Q: What does r2SCAN + SOC + Boltzmann transport with a constant relaxation time give for the La-Hf-Bi compound La₃HfBi₅ (P6₃/mcm) (at the r2SCAN equilibrium geometry) (remark: the same calculation in r2SCAN missed its lab check on Hall coefficients for a constant mean free path; without dispersion, so weakly bound layers or chains may lie too far apart; so anisotropic that a polycrystal's value can lie far from the mean)?
A: The ordinary low-field Hall coefficient RH for B ∥ a at 295 K (negative for electrons) is 5.65 ×10⁻¹⁰ m³/C, the low-field ordinary Hall coefficient RH at 295 K for B ∥ c is 42.3 ×10⁻¹⁰ m³/C and the ordinary Hall coefficient R0 in the weak-field limit at 295 K, averaged over directions (negative for electron-like carriers) is 17.9 ×10⁻¹⁰ m³/C.

Task: estimate the a collision-limit estimate on ωB97M-V//PBE0-D3(BJ) result for the gas-phase reaction Co(triaz)2 → Co(triaz) + triaz (triaz: 1,3-diisopropyltriazenido) (remark: not checked against measurements; a ground state's spin is unsure).
Answer: log10 of the upper limit to the high-pressure-limit rate constant (s⁻¹) at 200 °C -22.7, log10 of the upper limit to the high-pressure-limit rate constant (s⁻¹) at 300 °C -15.3 and log10 of the upper limit to the high-pressure-limit rate constant (s⁻¹) at 400 °C -10.0

Task: estimate the DFT-r2SCAN result for an interstitial C atom at the coincidence interface formed by the Al₃Sc(111) and Ru(0001) surfaces (solute coverage 1 atom per 0.87 nm², 3:13 coincidence cell, 16.1° rotation, Ru strained 2.7% and 2.7%) (remark: not checked against measurements; an idealized interface, with no sites tried inside the Ru; the conductor would break within itself first).
Answer: free-surface segregation energy from an interstitial site in bulk Al3Sc (negative if bound) (solute on the Ru fracture surface) -1.25 eV

Q: What does DFT-r2SCAN give for a Ga atom (with a share of the trapped electrons; neighbours O at 1.84, 1.84, 1.86 and 1.89 Å; nearest metal Ga at 2.70 Å; 2.25 Å from the defect) at an O vacancy (charge 0; the missing O was bonded to 1 In, 1 Ga and 2 Zn; nearest metals In at 1.9 Å, Zn at 2.0 Å, Zn at 2.2 Å, Ga at 2.3 Å and Zn at 3.6 Å) in InGaZnO₄ (amorphous, low density, 5.53 g/cm³) (remark: a learned potential made the glass)?
A: The ns(defect) − ns(no defect) within the same atom's sphere is 0.04.

Task: estimate the ωB97M-V/SMD//B3LYP-D4 result for aqueous-phase scission of the indium–oxygen bond in In(OH)₂(H₂O)-OIn(OH)₂(H₂O) (a molecular model for In₂O₃) by the OH⁻ ion (hydrolysis reaction, 3 additional explicit waters, etchant concentration 1 mol/L) (remark: this method missed its lab check; includes the metal's uptake of water; the metal may hold too few waters; forms with a further bridge, which can be much lower, were left out).
Answer: reactant-complex free energy at 25 °C, referenced to the free reactants -62.7 kJ/mol, Gibbs free energy of activation for In–O bond cleavage at 25 °C relative to the separated reactants -36.1 kJ/mol and Gibbs free energy change from the separated reactants to the product complex at 25 °C -39.2 kJ/mol

Task: estimate the CCSD(T)//ωB97X-D3(BJ) result for the gas-phase ion-pair formation e⁻ + disilazane → NSi2H6⁺ (rearranged) + H⁻ + e⁻ (remark: not checked against measurements).
Answer: 0 K thermochemical limit for the reaction 9.74 eV

Q: What does r2SCAN+rVV10 give for AlCl3 adsorbed on fluorinated monoclinic ZrO2(-111), with 18.0 F per nm² (coverage 0.75 per nm², intact) (remark: the surface is metastable, as it has a lower form; a bond of the surface opens)?
A: The net QTAIM charge of the adsorbate is 0.17 e and the vacuum level shift ΔE_vac due to adsorption is -0.10 eV.

Task: estimate the transition-state theory on r2SCAN+rVV10 result for the reaction [C4H9S]* + HfCl4 → Cl* + [C4H9S]HfCl3 at a full inhibitor layer of butanethiol (bound by BuSH → C4H9S* + ½ H2; 6.1 per nm²) on clean (111) facet of Cu (10 Pa gas pressure, 1.48 nm² cell) (remark: not checked against measurements; from a constrained structure, not a true saddle; the final products' energy is unknown; with estimated vibrations).
Answer: log10 of the net rate per site in s⁻¹ at 150 °C, ignoring competing reactions -39.9, log10 of the net rate per site in s⁻¹ at 250 °C, ignoring competing reactions -32.2 and log10 of the net rate per site in s⁻¹ at 350 °C, ignoring competing reactions -27.0

Task: estimate the r2SCAN+rVV10 result for polar orthorhombic HfO₂ (space group 29) with a cation-site Ce fraction of 12.5% (no applied stress, one quasirandom Hf₂₈Ce₄O₆₄ supercell, lowest-energy route found for polarity inversion of 32 f.u., path unconstrained).
Answer: V‡ per cation site 34.06 Å^3 and calculated band gap (at the transition state) 2.45 eV

Task: estimate the harmonic transition-state theory on RPBE//rev-vdW-DF2 result for the elementary step Pt(CH₃)₂* → Pt(CH₂)(CH₃)* + H* on the Si-terminated (011) surface of PtSi (axes b < a < c) (remark: a pose with a barely broken bond is lower).
Answer: log10 kf(200 °C) in s⁻¹ -6.8, log10 kf(300 °C) in s⁻¹ -3.5 and log10 kf(400 °C) in s⁻¹ -1.1

Q: What does PBEsol on r2SCAN geometries give for W solute in Ru (P6₃/mmc) (remark: the same calculation in r2SCAN missed its lab check on differences between solutes)?
A: The equilibrium vacancy-mechanism diffusion activation energy Q, measured from its lowest-energy site is 5.45 eV.

Q: What does transition-state theory on r2SCAN+rVV10 give for one CH4 molecule in standard-density a-SiO₂ network prepared by the bond-switch technique (in the ring of 8 Si and 8 O forming one cell's limiting constriction, whose centre lies 2.13 Å from the nearest atom of the undistorted network, shortest contact 2.18 Å for H···O) (remark: not checked against measurements; the glass is a bond-switching model; uncertain by an order of magnitude or more; a real film may be far more permeable)?
A: The base-10 logarithm of the gas permeability of that cell in mol/(m·s·Pa) at 25 °C in the dilute limit is -40.3, the base-10 logarithm of the gas permeability of that cell in mol/(m·s·Pa) at 200 °C in the dilute limit is -31.1, the base-10 logarithm of the gas permeability of that cell in mol/(m·s·Pa) at 400 °C in the dilute limit is -26.4 and the base-10 logarithm of the gas permeability of that cell in mol/(m·s·Pa) at 900 °C in the dilute limit is -21.5.

Task: estimate the rev-vdW-DF2 result for Ta_Mo in freestanding 1L MoS₂ (2H phase, biaxial strain ε = +4%) (remark: a lower bound, as the guest's own compounds aren't counted; not checked against measurements).
Answer: formation energy of the neutral defect, Mo-rich, relative to body-centred cubic Ta -0.81 eV and formation energy of the neutral defect, S-rich, relative to body-centred cubic Ta -3.35 eV

Task: estimate the HISS result for chlorine interstitial (Cl_i) in a-In-Ga-Zn-O with In:Ga:Zn = 1:3:6 (site where it relaxes to chloride at q = -1, with Cl–Zn bonds of 2.36 and 2.51 Å, Fermi level at the CBM, referenced to ½Cl₂) (remark: a learned potential made the glass; not checked against measurements; one site in one model).
Answer: energy of formation for charge state -1 -1.96 eV

Q: What does r2SCAN-D4//PBE0-D3(BJ) give for the gas-phase reaction Hf(NMe2)3(NEtMe) → Hf(NMe2)3 + NEtMe (remark: not checked against measurements)?
A: The reaction enthalpy for bond cleavage at 298 K is 364.0 kJ/mol.

Q: What does rev-vdW-DF2 give for the reaction 3 Ir(CH2CHCH2)3(g) + 5 SiH3CH3(g) → Ir3Si5(s) + 9 CH3CHCH2(g) + 5/2 C2H4(g) + 11/2 H2(g) (remark: this method missed its lab check, putting depositions too far uphill)?
A: The electronic energy of reaction is -7.93 eV, the ΔrG at 200 °C, pi = 1 bar for every gas is -14.36 eV, the ΔrG at 300 °C, pi = 1 bar for every gas is -15.67 eV and the ΔrG at 400 °C, pi = 1 bar for every gas is -16.97 eV.